Calculated properties

zinc manganese oxide ZnMn₂O₃ in No. 156
functional: DFT-r2SCAN
atomic volume: 12.5 Å³/atom

Cs₂Tl₂Pb intermetallic in No. 87
functional: DFT-PBE
mass per unit volume: 5.59 g/cm³
decomposition energy (negative if stable): 4 meV atom⁻¹
cohesive energy (E_coh): 1.85 eV/atom

ZnSi2N2Br4 in P21
functional: DFT-HSE06
calculated minimum direct band gap: 4.72 eV

titanium cobalt boride Ti₃CoB₂ in No. 156
functional: DFT-r2SCAN
calculated bandgap energy: 0.00 eV

Lu2ScBi3 in P63/mcm
functional: DFT-r2SCAN
mass per unit volume: 9.58 g/cm³
decomposition energy (negative if stable): 12 meV atom⁻¹
cohesive energy (E_coh): 4.13 eV/atom
Fermi-level density of states: 0.16 per eV per atom

thallium chromium vanadium chloride Tl₂CrVCl₆ in No. 12
functional: DFT-r2SCAN
mass per unit volume: 4.70 g/cm³
decomposition energy (negative if stable): 1 meV atom⁻¹
cohesive energy (E_coh): 3.44 eV/atom

strontium iron fluoride SrFeF₄ in No. 140
functional: r²SCAN+U
mass per unit volume: 4.12 g/cm³
decomposition energy (negative if stable): 58 meV atom⁻¹

GeTe in No. 62
functional: r²SCAN+rVV10
ΔHf: -0.01 eV/atom
measured: GeTe (R3m): formation enthalpy -7.8 kcal/mol (298 K)

MnFeO3 in C2/c
functional: r²SCAN+U
total magnetic moment per atom: 0.00 μB per atom

NiTeO4 in P2/c
functional: DFT-r2SCAN
bulk modulus K: 170 GPa

SrB₂O₃F₂ in No. 150
functional: DFT-HSE06
ΔHf: -3.04 eV/atom

protactinium ruthenium platinum phosphide Pa₃RuPt₂P₃ in No. 187
functional: DFT-PBEsol
total magnetic moment per atom: 0.00 μB per atom

CsTl4I5 in P4/mmm
functional: rev-vdW-DF2
atomic volume: 38.9 Å³/atom

silver bromide AgBr₂ in No. 15
functional: HSEsol
calculated bandgap energy: 0.56 eV

VCrNi₄ intermetallic in No. 47
functional: DFT-r2SCAN
total magnetic moment per atom: 0.00 μB per atom

Be₂GaBS₅ in No. 1
functional: DFT-r2SCAN
ΔHf: -0.86 eV/atom

K₃SbSe₄ in No. 217
functional: DFT-PBE
mass per unit volume: 3.40 g/cm³
decomposition energy (negative if stable): -6 meV atom⁻¹
cohesive energy (E_coh): 2.84 eV/atom

NiGaO(PO₄) in No. 15
functional: DFT-r2SCAN
total magnetic moment per atom: 0.00 μB per atom

sodium palladium sulfide NaPd₄S₈ in No. 2, nonmagnetic calculation
functional: DFT-r2SCAN
ΔHf: -0.38 eV/atom

SmBi₄ intermetallic in No. 125
functional: r²SCAN+rVV10
atomic volume: 32.8 Å³/atom

potassium uranium oxide K₃U₄O₁₂ in No. 99
functional: r²SCAN+U
highest magnetic moment on any atom: 0.93 μ_B
magnetization: 0.00 T
energy change from FM to the most stable non-FM ordering: -14 meV per magnetic atom

LuRe2OsSi2 in Amm2
functional: DFT-PBEsol
total magnetic moment per atom: 0.00 μB per atom

strontium protactinium tantalum oxide SrPaTaO₆ in No. 188
functional: DFT-r2SCAN
mass per unit volume: 6.86 g/cm³
decomposition energy (negative if stable): 110 meV atom⁻¹
cohesive energy (E_coh): 7.14 eV/atom

CsCl-type FeSi
functional: DFT-r2SCAN
mass per unit volume: 6.88 g/cm³
decomposition energy (negative if stable): 7 meV atom⁻¹
measured: FeSi (ε (cubic), P213): density 6.2 g/cm³ (300 K)

YSiTe₃ in No. 14
functional: DFT-r2SCAN
mass per unit volume: 5.37 g/cm³
cohesive energy (E_coh): 3.99 eV/atom

tau-MnAl in No. 123
functional: DFT-r2SCAN
shear modulus μ: 82 GPa
modulus of elasticity in tension: 191 GPa

Lu₃H₂O₃F in No. 105, gap: HSE06, wavelength: 589, thickness: 500
functional: r²SCAN+rVV10
calculated EP at the smallest direct gap: 0.00 eV

TlLaOSe in P21/m
functional: r²SCAN+rVV10
total magnetic moment per atom: 0.00 μB per atom

gadolinium palladium arsenide GdPdAs in No. 186
functional: DFT-r2SCAN
atomic volume: 20.4 Å³/atom

calcium magnesium fluoride Ca₂MgF₆ in No. 71
functional: DFT-HSE06
calculated bandgap energy: 9.07 eV

K2NiPdF6 in P4/nbm
functional: r²SCAN+U
ΔHf: -2.40 eV/atom

CePt₄Al₄ intermetallic in No. 129, temperature: 1600
functional: PET-OMat
mean linear thermal expansion coefficient from 300 to 1600 K by molecular dynamics with a universal interatomic potential: 16.6 ppm/K
α_max − α_min among the a, b and c axes (300 K to 1600 K, uMLIP-MD): 23.4 ppm/K